{"compound": "tetragonal CuSrSeF", "space_group": "P4/nmm, no. 129", "system": "+2% uniaxial strain along [110]", "method": "r²SCAN", "elastic strain energy [meV atom⁻¹]": 1.372, "σ (uniaxial, tension positive) [GPa]": 1.198}